DFT results

Task: estimate the r2SCAN result for YScPd$_2$ (P4/mmm) (remark: metallic, and in good metals electrons carry most of the heat).
Answer: bulk over shear modulus 2.91, longitudinal sound speed 4.62 km/s, transverse sound speed 2.24 km/s, mean sound speed 2.52 km/s, Debye temperature 278 K and minimum lattice thermal conductivity 0.70 W/(m K)